First-principles data

1. Ni2H (P-3m1, #164): r2SCAN+SOC nickel orbital moment m_orb for S ∥ c 0.038 Bohr magnetons, nickel orbital moment m_orb for S ∥ a 0.035 Bohr magnetons